Computed values

formula  symmetry  method  remark  result
LaZnGa  P63/mmc  r²SCAN  -  net magnetic moment 0.00 μB/atom
Mn5AlTe8  P3m1  r2SCAN+rVV10  -  density 6.09 g/cm³; energy above competing phases 51 meV/atom; cohesive energy 3.39 eV/atom; states at Fermi level 0.05 per eV per atom
NiMnSe3  P-3m1  r2SCAN+rVV10  the magnetic order is undecided  largest atomic moment 3.81 μB; magnetisation 0.42 T; size of the spin polarisation at Fermi level 37 %; lead of parallel spins over the best other order 1 meV per magnetic atom
LiHgVO4  I212121  r²SCAN  -  formation energy -1.90 eV/atom
LuPtAuIn  F-43m  GGA-PBE  -  net magnetic moment 0.00 μB/atom
CrSb3O6  Ima2  r2SCAN+U  -  volume 16.6 Å³/atom
LiTlCl2  I4/mcm  HSE  -  calculated band gap 2.51 eV
GdZnI5  P4/n  r²SCAN  -  largest atomic moment 7.00 μB; magnetisation 0.00 T; lead of parallel spins over the best other order -1 meV per magnetic atom